Computed values

Within PBEsol, the point defect Sb_Ta in TaWN2 (#25) (1/8 substitution) is found to have a lattice constant a of 2.888 Å, a lattice constant b of 2.907 Å, a lattice constant c of 5.035 Å, a mean distance from the doped site to its 6 nearest neighbours of 2.383 Å and a change in volume per atom of 2.348 %.

WMo2ReS8 (Imm2) was studied in PBE+D3(BJ), where its lattice constant a equals 3.140 Å, its lattice constant b equals 24.12 Å and its lattice constant c equals 5.450 Å.

Within PET-MAD-S 1.6 (machine-learned potential), Y2ScAl3N6 (#12) is found to have a volume of 10.9 Å³ per atom.

A (110)-oriented surface of full-Heusler MnCo2Si (film 5.9 angstroms in thickness) was studied in r2SCAN+rVV10, where its net magnetic moment equals 1.36 μB per atom.

The point defect P_O (next to 2 Si) in GeSiN2O (#8) (1/6 substitution) was studied in vdW-DF2, where its calculated widest gap near the Fermi level equals 1.610 eV and its calculated gap between filled and empty levels equals 1.107 eV.

Within PBE, Zr3CuPd3Si2 (#189) (remark: doubtful: it includes the strain energy of another functional's geometry) is found to have a formation energy of -0.80 eV per atom.

The point defect Pt_Ni (site 2 of 3) in FeNiB (#38) (1/8 substitution) was studied in r2SCAN (remark: doubtful: it includes the strain energy of another functional's geometry), where its substitution energy equals 0.49 eV.

Within PBE, full-Heusler MnRh2Ge is found to have a density of states within about 0.2 eV of the Fermi level of 0.505 states/eV per atom, a mean Fermi velocity of 3.918 10⁵ m/s, a spin polarisation near the Fermi level of 8.60 % and a largest spin moment on one atom of 3.587 μB.

The point defect Au_Cu in Pt3CuAl4 (#146) (1/4 substitution) was studied in r2SCAN (remark: doubtful), where its density of states within about 0.4 eV of the Fermi level equals 0.210 states/eV per atom.

Within LDA, ordered Ta0.25Nb0.75N (#25) is found to have a density of states within about 0.4 eV of the Fermi level of 0.200 states/eV per atom.

Within PBE+D3(BJ), the neutral point defect V_Al (site 3 of 3) in Al6P5N (#157) (vs. pure elements, 36 atoms/cell) (remark: doubtful: it includes the strain energy of another functional's geometry) is found to have a formation energy of 4.56 eV.

Within PET-OMAD-S (machine-learned potential), ordered AlSb0.875As0.125 (#42) is found to have a volume of 28.3 Å³ per atom.